Calculated properties

compound, symmetry, system, method, surface energy [J/m²]
Hf2Ta4Rh5Ir2Sb7, C2, (102) surface, r²SCAN, 1.77